First-principles data

crystal, case, method, remark, ¹¹⁵In nuclear quadrupole coupling constant (C_Q) [MHz]
a-In–Ga–Zn–O with cation ratio In:Ga:Zn = 2:1:1, "In atom (bonded to 5 O; 3.88 Å from the defect) at an O vacancy holding two H (charge +2; as one H on metal and a hydroxyl; the missing O was bonded to 1 In, 1 Ga and 2 Zn; nearest metals In at 1.8 Å, Zn at 2.0 Å, Zn at 2.2 Å, Ga at 2.4 Å and Zn at 3.6 Å)", HSE06 on r2SCAN geometries, "such values missed their lab check, which had only other elements; a learned potential made the glass", -254
a-In–Ga–Zn–O with cation ratio In:Ga:Zn = 2:1:2, "In atom (bonded to 6 O at 2.11 to 2.38 Å), pristine, quenched model 2", HSE06 on r2SCAN geometries, "such values missed their lab check, which had only other elements; a learned potential made the glass", 154
a-In–Ga–Zn–O with cation ratio In:Ga:Zn = 5:1:6, "In atom (bonded to 6 O; 2.88 Å from the defect) at interstitial H (charge +1; as a hydroxyl; nearest metals Zn at 2.4 Å, Zn at 2.6 Å, In at 2.7 Å, In at 2.9 Å and Zn at 3.0 Å)", HSE06 on r2SCAN geometries, "such values missed their lab check, which had only other elements; a learned potential made the glass", 196
low-density amorphous InGaZnO4 (4.75 g/cm³), "In atom (bonded to 6 O at 2.10 to 2.31 Å), pristine, quenched model 6", HSE06 on r2SCAN geometries, "such values missed their lab check, which had only other elements; a learned potential made the glass", -242